Formula, Symmetry, Case, Functional, Remark, Result, measured
K2NiN2H2, No. 12, -, r²SCAN+rVV10, -, density 2.54 g/cc; decomposition energy ΔE_d (compound minus competing phases) 186 meV per atom; atomisation energy per atom 3.14 eV atom⁻¹, -
Mg3N2, R-3m, -, r2SCAN meta-GGA, -, density 2.32 g/cc; atomisation energy per atom 3.59 eV atom⁻¹, "Mg3N2 (Ia-3): cohesive energy 442.96 kcal/mol (enthalpy of atomisation at 298.15 K); Mg3N2 (body-centred cubic, Ia-3): density 2.71 g/cm³"
Cu2HfO3, No. 14, -, r²SCAN+rVV10, -, magnetization M 0.00 Bohr magnetons per atom, -
Mn2Co3NiSi3, No. 193, -, r2SCAN meta-GGA, -, density 7.12 g/cc; decomposition energy ΔE_d (compound minus competing phases) 151 meV per atom; atomisation energy per atom 4.72 eV atom⁻¹; DOS at the Fermi level 0.52 per eV per atom, -
iron phosphate, No. 109, -, r²SCAN+U, -, magnetization M 0.00 Bohr magnetons per atom, -
IrSiTe, No. 10, NM calculation, r²SCAN+rVV10, -, V/N 20.2 Å3/atom, -
CsSrFe3O6, No. 4, -, r²SCAN+U, -, V/N 18.3 Å3/atom, -
yttrium monocarbide, No. 56, -, r²SCAN+rVV10, -, V/N 17.0 Å3/atom, -
Na4NbO5, No. 15, -, r2SCAN meta-GGA, -, density 3.47 g/cc; decomposition energy ΔE_d (compound minus competing phases) 104 meV per atom; atomisation energy per atom 4.58 eV atom⁻¹, -
BiCuNi2O6, No. 65, -, HSE06+D3, -, calculated minimum direct band gap 1.29 eV; density 7.62 g/cc, -
Mn3Pd4Te4, No. 215, -, r2SCAN meta-GGA, -, incompressibility 84 GPa, -
LiGaSiSe4, No. 7, -, HSEsol, -, V/N 23.9 Å3/atom, -
Li9Ca2AlNF13, I4mm, -, r2SCAN meta-GGA, -, E_f -3.26 eV atom⁻¹, -
BaNi2TiO6, P1, -, r²SCAN+U, -, density 5.39 g/cc; decomposition energy ΔE_d (compound minus competing phases) 45 meV per atom, -
Sr3NiZn2Sb4, No. 28, -, r2SCAN meta-GGA, -, E_f -0.75 eV atom⁻¹, -
K4Mg2OsTaO6F6, No. 139, -, r²SCAN+U+rVV10, -, incompressibility 129 GPa, -
Rh32Be15Si17, No. 229, -, r2SCAN meta-GGA, -, shear modulus of elasticity 105 GPa; modulus of elasticity in tension 276 GPa, -
B2S, No. 141, -, r2SCAN meta-GGA, -, shear modulus of elasticity 186 GPa; modulus of elasticity in tension 404 GPa, -
Li2NiMo3N6, No. 182, -, r2SCAN meta-GGA, the magnetic order is undecided, magnetization M 0.11 Bohr magnetons per atom, -
WMoS8, No. 1, -, r²SCAN+D4, -, V/N 23.4 Å3/atom, -
ScRhB, No. 189, -, r2SCAN meta-GGA, -, density 6.82 g/cc; decomposition energy ΔE_d (compound minus competing phases) 107 meV per atom; atomisation energy per atom 6.06 eV atom⁻¹; DOS at the Fermi level 0.31 per eV per atom, -
Mg3HfO5, No. 51, -, r2SCAN meta-GGA, -, calculated band gap E_g 3.79 eV, -
CuGa3O5, No. 194, -, r2SCAN meta-GGA, -, E_f -1.76 eV atom⁻¹, -
Cu15Fe3Sc16AlTiO38N, No. 8, -, r²SCAN+U, -, E_f -2.61 eV atom⁻¹, -